DFT results

1. K2NiF4-type Sr2TiO4: G0W0@r2SCAN complexity factor of the electrons by G0W0 5, electron mass by G0W0, in the lightest direction 0.47 mₑ, assured complexity factor of the electrons by G0W0 4.1, assured density-of-states mass of the electrons by G0W0 1.75 mₑ
2. Pd2SnS6 (P-3m1, no. 164): G0W0@r2SCAN complexity factor of the electrons by G0W0 9.3, electron mass by G0W0, in the lightest direction 0.49 mₑ, electron mass by G0W0, in the heaviest direction 2.96 mₑ, assured complexity factor of the electrons by G0W0 6.8, assured density-of-states mass of the electrons by G0W0 2.08 mₑ
3. ZnIn2Ga2As4Te (Cm): G0W0@r2SCAN complexity factor of the electrons by G0W0 0.9, electron mass by G0W0, in the lightest direction 0.06 mₑ, electron mass by G0W0, in the heaviest direction 0.06 mₑ, assured complexity factor of the electrons by G0W0 0.9, assured density-of-states mass of the electrons by G0W0 0.06 mₑ
4. MgPdO3 (R-3): G0W0@r2SCAN complexity factor of the electrons by G0W0 5.4, electron mass by G0W0, in the lightest direction 1.63 mₑ, electron mass by G0W0, in the heaviest direction 2.73 mₑ, assured complexity factor of the electrons by G0W0 5.4, assured density-of-states mass of the electrons by G0W0 6.85 mₑ